DFT results

1. η-Ti3N2: HSE06 lowest optical phonon at the zone centre (negative if imaginary) 164.7 cm⁻¹
2. ordered In0.25Al0.75P0.75Sb0.25 (space group P3m1, No. 156): PBEsol lowest optical phonon at the zone centre (negative if imaginary) 45.07 cm⁻¹